DFT results

Experimentally, PdTe (P63/mmc) has a formation enthalpy of -37.7 kJ/mol, or -0.195 eV/atom (kotulskite, 298.15 K). r2SCAN+rVV10 predicts that kotulskite (PdTe) [P63/mmc] has a formation energy of -0.4 eV per atom.
r2SCAN predicts that SrMg2TeO6 [C2/m] has a net spin moment of 0.0 μB per atom.
HSE06 predicts that Cs1 Ga1 O6 Se2 [R-3m] has a calculated band gap Eg of 5.4 eV.
r2SCAN predicts that C1 K3 O8 V1 [Cm] has a net spin moment of 0.0 μB per atom.
Experimentally, Ge1 Na2 S3 (monoclinic, P21/c) has a density of 2.6 g/cm³ (calculated from lattice parameters, X-ray). r2SCAN predicts that Ge1 Na2 S3 [Pnma] has a calculated density of 2.50 g/cm3, a formation energy with respect to competing phases of 62 meV/atom and a cohesive energy per atom of 3.42 eV per atom.
phonons alone in r2SCAN, at 300 K gives B2 LiPd an electron mean free path at 300 K of 41.7 nm.
r2SCAN+D4 predicts that Y2O2(SO4) [C2/c] has a net spin moment of 0.0 μB per atom.
r2SCAN gives Au1 H2 Zr3 [P42/mmc] a volume per atom of 15 Å³ per atom.
r2SCAN+rVV10 gives Cr2 O8 Rb1 Tl1 [C2/m] a calculated density of 4.41 g/cm3, a formation energy with respect to competing phases of 1 meV/atom and a cohesive energy per atom of 4.51 eV per atom.
r2SCAN gives C1 Hf2 S2 Ti1 [R-3m] a calculated density of 8.94 g/cm3, a formation energy with respect to competing phases of 27 meV/atom, a cohesive energy per atom of 6.67 eV per atom and a DOS at the Fermi level of 0.27 per eV per atom.
r2SCAN+rVV10 predicts that H4 S5 Sr3 [P-3m1] has a m*_DOS,e of 2.16 m0, a lightest principal electron mass of 0.61 m0, a largest principal value of the conduction-band effective mass tensor of 4.88 m0, an interband spacing to the next-higher band at the electron band edge of 0.73 eV, a hole DOS mass of 2.50 m0 and a smallest principal effective mass of holes of 1.14 m0.
Measurements on LiFeO2 (cubic, Fm-3m) find a density of 4.368 g/cm³ (single crystal). r2SCAN+U gives O3-LiFeO2 a calculated density of 4.30 g/cm3 and a formation energy with respect to competing phases of 27 meV/atom.
r2SCAN gives CaCN2 [R-3m] a calculated band gap Eg of 4.0 eV.
HSE06 gives Cs2LiInF6 [Fm-3m] a calculated minimum direct band gap of 7.75 eV, a calculated density of 4.95 g/cm3 and a formation energy with respect to competing phases of 36 meV/atom.
r2SCAN+rVV10 gives Sc2InC MAX phase a solar absorption efficiency of a flat surface of 47 %, a localized surface plasmon resonance quality factor −ε1/ε2 at 633 nm of 0.01, a reflectance (633 nm) of 53 %, a visible light transmission (VLT) at 10 nm film thickness of 38 % and a difference in reflectivity between polarization directions at a wavelength of 633 nm of 18 points.
r2SCAN+D4 predicts that AuC4N3 [P21/m] (remark: without LO-TO splitting) has a maximum zone-center phonon frequency (no LO-TO splitting) of 2332 cm-1.
r2SCAN+rVV10 gives Bi1 Br2 Cl1 [C2/m] a volume per atom of 34 Å³ per atom.
PBEsol, at 300 K with vibrations predicts that Ti2BC [P-3m1] has an atomic volume at 300 K with phonon contributions (PBEsol) of 10.56 Å³ per atom.
r2SCAN+U gives F5 Li2 Mo1 [C2/m] a volume per atom of 12 Å³ per atom.
r2SCAN predicts that Ta2GaC MAX phase [P63/mmc] has a net spin moment of 0.0 μB per atom.
r2SCAN gives D023-ZrGa3 [I4/mmm] a current spin polarisation (positive for majority spin) of 0.0 %, a minimum plasma frequency over all directions of 3.68 eV, a free-carrier plasma frequency along the direction where it is highest of 5.43 eV, a bulk resistivity times mean free path, ρ0λ of 18.8 10⁻¹⁶ Ω m², a ρλ figure of merit along the optimum axis of 15.6 10⁻¹⁶ Ω m² and a ρλ figure of merit along the least favorable axis of 31.6 10⁻¹⁶ Ω m².
r2SCAN+rVV10 predicts that Ruddlesden-Popper Ba3Zr2S7 [I4/mmm] has a frequency of the lowest-lying optical mode of 37 cm-1 and a max. Gamma-point phonon frequency (incl. LO/TO splitting) of 433 cm-1.
r2SCAN+rVV10 predicts that I1 K1 O3 [Pc] has an incompressibility of 32 GPa.
In experiments on LiNbO3 (R3c), the formation enthalpy is -1338 kJ/mol. r2SCAN predicts that LiNbO3 [Pna21] has a formation energy of -2.8 eV per atom.